First-principles data

According to DFT (PBEsol), a neutral platinum antisite on the germanium site (Pt_Ge) in TiPtGe in No. 160 (in-plane strain: -0.5% biaxial, plane: (111), cell size: 24 atoms, μi = μi(pure element)) has a defect formation enthalpy ΔHf of 2.42 eV.

At the r2SCAN meta-GGA level, a neutral lanthanum interstitial (La_i) in La3AgSiS7 in No. 173 (24-atom simulation cell, with respect to the elemental phases) shows a defect formation enthalpy ΔHf of 1.20 eV.

At the PET-OMat-S (machine-learned potential) level, a neutral germanium monovacancy (V_Ge) in L12 Fe3Ge (supercell of 32 atoms, under iron-rich conditions) shows a defect formation enthalpy ΔHf of 1.76 eV.

According to DFT (PBE), a neutral nitrogen monovacancy (V_N) in willemite-II Si3N4 (supercell of 28 atoms, under nitrogen-rich conditions) (remark: doubtful: it includes the strain energy of another functional's geometry) has a defect formation enthalpy ΔHf of 5.19 eV.